According to DFT-PBEsol, Sn₂CuAu₂Ni (Immm) (+2.25% uniaxial strain along [001]) (remark: without LO-TO splitting) has a highest optical phonon frequency at Γ of 188 cm^-1.